First-principles data

crystal & symmetry & system & functional & remark & substitution energy [eV] \\
\hline
orthorhombic Zr$_{5}$Ge$_{3}$ & #69 & $\mathrm{Sb_{Ge}}$ center (9-fold site), 1 of 12 replaced & GAM & doubtful: it includes the strain energy of another functional's geometry & 0.75 \\